First-principles data

With r2SCAN, we obtain for thenardite-type Cd2SiO4 an average QTAIM charge of Cd of 1.36 e, an average QTAIM charge of Si of 3.30 e and an average QTAIM charge of O of -1.50 e.
Calculations on BaSnF4 (space group Cmcm, no. 63) with r2SCAN yield an average QTAIM charge of Ba of 1.72 e, an average QTAIM charge of Sn of 1.57 e and an average QTAIM charge of F of -0.82 e.
With r2SCAN, we obtain for Sc2TaPt9 (space group P4/mmm, no. 123) an average QTAIM charge of Sc of 1.72 e, an average QTAIM charge of Ta of 1.88 e and an average QTAIM charge of Pt of -0.59 e.
Calculations on SrPd2Al2 (space group I4/mmm, no. 139) with r2SCAN yield an average QTAIM charge of Sr of 1.39 e, an average QTAIM charge of Pd of -2.24 e and an average QTAIM charge of Al of 1.55 e.
Calculations on AgTe5 (space group Cmcm) with r2SCAN+rVV10 yield an average QTAIM charge of Ag of 0.16 e and an average QTAIM charge of Te of -0.03 e.
With r2SCAN, we obtain for delta-Ga an average QTAIM charge of Ga of 0.00 e.
With r2SCAN, we obtain for CaY4S6 (space group Cmcm, no. 63) an average QTAIM charge of Ca of 1.56 e, an average QTAIM charge of Y of 1.88 e and an average QTAIM charge of S of -1.51 e.
With r2SCAN+rVV10, we obtain for Fr3InAs2 (space group Ibam, no. 72) an average QTAIM charge of Fr of 0.68 e, an average QTAIM charge of In of 0.63 e and an average QTAIM charge of As of -1.33 e.